compound  space group  case  method  volume [Å³ per atom]
Rh4InAl3  P4/mmm, #123  -1% biaxial strain parallel to (001)  PET-OMAD-S (machine-learned potential)  13.9